| formula | system | theory | average bond length of In [Å] |
|---|---|---|---|
| w-GaN:In with In at 16.7% of cation sites | (0001) film, equibiaxial strain +2%, one SQS realization, cell contents Ga40In8N48 | r2SCAN+rVV10 | 2.140 |